Simulation summary

a-In-Zn-O (cation ratio In:Zn = 1:1), O atom (bonded to 3 In at 2.07 to 2.14 Å), defect-free, quenched sample 6 | r2SCAN with semicore states (remark: such values missed their lab check; a learned potential made the glass) | quadrupole coupling C_Q of ¹⁷O 5.09 MHz